Computed values

r2SCAN+rVV10 run on a free-standing (100) film of 7 cation layers cut from antipolar orthorhombic (Pbca) Hf0.5Zr0.5O2, indexed on a 10.0 × 5.2 × 5.1 Å cell, Hf and Zr in alternate planes, bare (remark: the same calculation in HSE06 missed its lab check; the k-mesh can miss a band edge) finished: IP (bulk VBM, higher-vacuum-level side) = 7.91 eV, E_vac − E_VBM(bulk) on the side with the lower vacuum level = 7.77 eV
r2SCAN+rVV10 run on unsupported (001) nanosheet comprising 6 cationic layers of t-HfO2 (P42/nmc), orientation given for a 3.6 × 3.6 × 5.2 Å bulk cell, each surface carrying 1 adsorbed H2O per 25 Å² (remark: not checked against measurements; the film left that phase as it relaxed, and what it became depends on the search; sensitive to the arrangement of H; the k-mesh can miss a band edge) finished: E_vac − E_VBM averaged over both surfaces = 7.09 eV, average electron affinity (EA) of the top and bottom surfaces = 2.21 eV, theoretical energy gap (counting any surface states) = 4.88 eV
r2SCAN+rVV10 run on unsupported 5-cation-layer (001) slab cleaved from ferroelectric o-ZrO2 (Pca21), without surface passivation, polar axis along [001], surfaces designated by the film's polarization as cut (remark: not checked against measurements; the film left that phase as it relaxed, and what it became depends on the search; the k-mesh can miss a band edge) finished: IE (positive polar face) = 6.99 eV, ionization energy of the negative polar surface = 7.24 eV, EA (positive polar face) = 3.39 eV, E_vac − E_CBM at the negative polar face = 3.64 eV, theoretical energy gap (counting any surface states) = 3.60 eV
one-shot HSE06 on r2SCAN+rVV10 orbitals and geometries run on a free-standing (001) film of 10 cation layers cut from rutile (P42/mnm) TiO2, 2×2 cell, with 2 H2O taken up on each face per 84 Å² cell (remark: this method missed its lab check; sensitive to the arrangement of H; the k-mesh can miss a band edge) finished: ionisation energy I from bulk E_v (mean of top and bottom faces) = 7.74 eV